DFT results

Within r2SCAN, Pd1 Rh5 Se8 in F-43m, no. 216 is found to have a ΔE_f of -0.46 eV/atom. Within r2SCAN+rVV10, Ca1 Te2 in Pa-3, no. 205 is found to have a ΔE_f of -1.20 eV/atom. Br1 Hg2 In1 in Cmcm, no. 63 was studied in r2SCAN+rVV10, where its ΔE_f equals -0.35 eV/atom. MgGaAl in Pnma was studied in r2SCAN, where its ΔE_f equals -0.12 eV/atom. Within r2SCAN, Cu2 Hf1 S3 in C2/m, no. 12 is found to have a ΔE_f of -1.02 eV/atom. Cs3 Ir2 O6 in R-3, no. 148 was studied in r2SCAN, where its ΔE_f equals -1.25 eV/atom. Within r2SCAN, Ba2YPaO6 in C2/m is found to have a ΔE_f of -3.64 eV/atom. Within r2SCAN, DyZnAl in P63/mmc is found to have a ΔE_f of -0.51 eV/atom. Within r2SCAN, C1 Co2 Ge2 Sc2 in C2/m, no. 12 is found to have a ΔE_f of -0.56 eV/atom. Cr1 Ta4 in I4/m, no. 87 was studied in r2SCAN, where its ΔE_f equals 0.06 eV/atom. Within r2SCAN+rVV10, BaSn3S4 in Pm is found to have a ΔE_f of -0.99 eV/atom. Within r2SCAN+U, Cu3RuO6 in R-3 is found to have a ΔE_f of -0.80 eV/atom. C2H14Cl2CuN10O14 in P-1, no. 2 was studied in r2SCAN+rVV10, where its ΔE_f equals -0.32 eV/atom. Within r2SCAN, Ga5 In2 Mg5 in C2/m, no. 12 is found to have a ΔE_f of -0.07 eV/atom. Within r2SCAN+rVV10, Li3 Mg5 Pb1 Sb3 in R3m, no. 160 is found to have a ΔE_f of -0.54 eV/atom. La1 Ni2 Si3 in I4/mmm, no. 139 was studied in r2SCAN, where its ΔE_f equals -0.62 eV/atom. As1 Fr1 Se3 in P2_1, no. 4 was studied in r2SCAN+rVV10, where its ΔE_f equals -0.59 eV/atom. AlPO4 tridymite in P6_3mc, no. 186 was studied in r2SCAN, where its ΔE_f equals -2.84 eV/atom. In experiments on AlPO4 (phase not stated), the formation enthalpy is -1733.8 kJ/mol, or -2.9949 eV/atom (single crystal, 298 K). Ba2 Ce3 S8 in C2/m, no. 12 was studied in r2SCAN+rVV10, where its ΔE_f equals -2.12 eV/atom. Ag2 Eu1 in Imma, no. 74 was studied in r2SCAN, where its ΔE_f equals -0.30 eV/atom. Cr1 Ni3 P4 in Pm, no. 6 was studied in r2SCAN, where its ΔE_f equals -0.45 eV/atom. Within r2SCAN+U, Ce1 Co1 O3 in Cmcm, no. 63 is found to have a ΔE_f of -2.61 eV/atom. Ce1 Na2 Te4 Y1 in P2/m, no. 10 was studied in r2SCAN+rVV10, where its ΔE_f equals -1.57 eV/atom. Within r2SCAN+rVV10, Ga1 N5 O14 in I-4, no. 82 is found to have a ΔE_f of -0.46 eV/atom.